r2SCAN+rVV10 predicts that the Cs8Cu16IrV7Se32(1 -1 1) surface [#1] has a surface energy γ of 0.22 J m-2.
DFT-r2SCAN predicts that Fe3Pt [#225] has a ΔEf of -0.18 eV per atom.
DFT-HSE06 predicts that KAg2SbS4 [#121] has a net magnetization of 0.00 Bohr magnetons per atom.
DFT-r2SCAN predicts that Ca8CrNb7O24(O2)4 [#1] (remark: the magnetic order is undecided) has a net magnetization of 0.02 Bohr magnetons per atom.
DFT-HSE06 predicts that Tl2Hg3Te4 [#15] has a valence-band Nv*K* at the HSE06 level of 1.1, a HSE06 hole effective mass along the lightest direction of 0.21 m_0, a maximum effective mass of holes over all directions with the HSE06 hybrid functional of 1.23 m_0, a min[E_VB1(k) − E_VB2(k)] for the top two valence bands near the VBM (HSE06) of 0.40 eV, an assured hole complexity factor calculated with the HSE06 hybrid functional of 1.1 and an assured HSE06 hole DOS effective mass of 0.43 m_0.
r2SCAN+rVV10 predicts that Sr4BiO7 [#4] has an average volume per atom of 15.9 A^3/atom.
r2SCAN+rVV10 predicts that Sr5Al2F16 [#68] has a net magnetization of 0.00 Bohr magnetons per atom.
HSEsol gives Cd7BeIn16Br32 [C2/m] a calculated E_gap with SO coupling of 2.45 eV, a density of 4.91 g/cc and an energy relative to the most stable decomposition products of 36 meV per atom.